DFT results

Ga2InBAsP3 [Cm, monoclinic] was studied in GFN1-xTB (tight binding), where its highest Gamma-point phonon wavenumber of the calculated cell equals 575.3 cm^-1 and its mixing enthalpy with respect to Cm InGa2BAs4 and Cm InGa2BP4 equals -3.834 meV per atom. Al2AgLiTe4 [I-42m, tetragonal] was studied in BEEF-vdW, where its highest Gamma-point phonon wavenumber of the calculated cell equals 342.9 cm^-1. Within r²SCAN, La3Y2Ta2O12 [Cm] is found to have a highest Gamma-point phonon wavenumber of the calculated cell of 740.1 cm^-1 and a mixing enthalpy with respect to C2/m La5Ta2O12 and C2/m Y5Ta2O12 of 26.16 meV per atom. Within PET-MAD-S 1.6 (machine-learned potential), AuLaSbH [P3m1, trigonal] is found to have a highest Gamma-point phonon wavenumber of the calculated cell of 1198 cm^-1. Within HSEsol, TaTlBa2O6 [Fm-3m, cubic] is found to have a highest Gamma-point phonon wavenumber of the calculated cell of 846.5 cm^-1. VLa2AsO8 [I-4m2, tetragonal] was studied in GGA-PBEsol, where its highest Gamma-point phonon wavenumber of the calculated cell equals 866.4 cm^-1, its mixing enthalpy with respect to I41/amd LaVO4 and I41/amd LaAsO4 equals -0.501 meV per atom, its G_VRH equals 35.66 GPa, its Young's modulus (Voigt–Reuss–Hill average) equals 97.00 GPa, its ν_H equals 0.360 and its longitudinal sound speed in the polycrystalline material equals 5.762 km s⁻¹. HfRu2Al [R-3m] was studied in PET-OMat-S (machine-learned potential), where its highest Gamma-point phonon wavenumber of the calculated cell equals 276.6 cm^-1. Within vdW-DF2, Ti3S2O4 [C2/m] is found to have a highest Gamma-point phonon wavenumber of the calculated cell of 598.6 cm^-1. Within rVV10, BiInSe2Te [Cm, monoclinic] is found to have a highest Gamma-point phonon wavenumber of the calculated cell of 164.5 cm^-1. Ru3As10P2 [P-1] was studied in r²SCAN, where its highest Gamma-point phonon wavenumber of the calculated cell equals 389.9 cm^-1 and its mixing enthalpy with respect to P-1 RuP4 and P-1 RuAs4 equals 23.25 meV per atom. Within HSE06+D3(BJ), SbS2 [C2/m, monoclinic] is found to have a highest Gamma-point phonon wavenumber of the calculated cell of 502.8 cm^-1. Within SevenNet-l3i5 (machine-learned potential), AgNa2K3Te3 [Amm2, orthorhombic] is found to have a highest Gamma-point phonon wavenumber of the calculated cell of 149.2 cm^-1.